tetragonal Cr5 Ir1 (space group P4/mmm), P = 2 GPa
functional: PBEsol+SOC
theoretical electronic band gap: 0.00 eV

trigonal Ga1 In1 N1 Sb1 (space group P3m1), P = 12 GPa
functional: HSE06 hybrid DFT
theoretical electronic band gap: 0.00 eV

tetragonal Cu1 In1 Sn1 Te4 (space group I-4)
functional: HSE06 hybrid DFT
theoretical electronic band gap: 1.16 eV

Pb2Se3 (space group R-3c), +1% biaxial strain in the (0001) plane
functional: HSE06 hybrid DFT
theoretical electronic band gap: 0.00 eV

monoclinic Ge2 Li1 P3 (space group Cm)
functional: DFT (PBEsol)
remark: doubtful: it relaxed to a cell whose proportions differ from the given one's by over 8%
theoretical electronic band gap: 0.00 eV

α-CTa2, P = 5 GPa
functional: r2SCAN meta-GGA
theoretical electronic band gap: 0.00 eV
observed: CTa2 (P-3m1) at ambient pressure: band gap 0 eV (a metal, no gap)

orthorhombic Al1 B1 Mn1 (space group Cmmm)
functional: PBEsol+DMFT
theoretical electronic band gap: 0.00 eV

Rb2GeSb2 (space group Ibam), on the lattice of Rb2SnSb2
functional: BEEF-vdW
theoretical electronic band gap: 0.36 eV

monoclinic Au2 V1 Zr3 (space group Cm)
functional: HSE06 hybrid DFT
theoretical electronic band gap: 0.00 eV

Ag2Al2S3Te (space group C2)
functional: N12-SX
theoretical electronic band gap: 2.68 eV

monoclinic Al1 As1 S2 (space group P2/c), P = 3 GPa
functional: HSE06 hybrid DFT
theoretical electronic band gap: 0.00 eV

BeZnSeTe (space group Pmm2), -2% biaxial strain in the (010) plane
functional: evGW@r2SCAN
theoretical electronic band gap: 2.62 eV

ilmenite cadmium metastannate (space group R-3), +2% strain applied along the [11-20] axis
functional: HSE06 hybrid DFT
theoretical electronic band gap: 2.75 eV
observed: unstrained CdSnO3 (ilmenite, R-3): band gap 3.07 eV

rhombohedral Ag1 F2 H1 (space group R-3m)
functional: HSE06 hybrid DFT
theoretical electronic band gap: 3.55 eV

orthorhombic Nb5 Pb1 (space group Cmmm), under biaxial strain of +1% in the (010) plane
functional: HSE06 hybrid DFT
theoretical electronic band gap: 0.00 eV

Pb4HgTe5 (space group C2/m)
functional: TASK
theoretical electronic band gap: 0.36 eV